rhombohedral O5Sc2Zn2 (R3m) was studied in DFT (r2SCAN), where its bulk modulus equals 161 GPa.
tetragonal Ag4F5Li (I4) was studied in DFT (r2SCAN), where its bulk modulus equals 65 GPa.
Within DFT (r2SCAN), Ca5Ag2N4 (P4/ncc) is found to have a bulk modulus of 68 GPa.
hexagonal N6Re3Sc (P6322) was studied in DFT (r2SCAN), where its bulk modulus equals 221 GPa.